{"compound": "Cd₈Sr₄CaBa₃", "space_group": "R3m, rhombohedral", "method": "GGA-PBEsol", "bulk modulus B [GPa]": 16}